KPdF6 (R-3m), -3.6% uniaxial strain along [1-100], other dimensions held | DFT (PBEsol) | density of states within about 0.2 eV of the Fermi level: 1.078 states/eV per atom | energy relative to the unstrained cell: 3.933 meV/atom | uniaxial stress, positive in tension: -1.955 GPa
UCuGa (P-62m) | DFT (PBEsol) | density of states within about 0.2 eV of the Fermi level: 1.849 states/eV per atom | spin polarisation near the Fermi level: 72.65 % | shear modulus (Hill average): 40.92 GPa | Young's modulus (Hill average): 110.0 GPa | elastic constant C11: 148.6 GPa | elastic constant C12: 89.20 GPa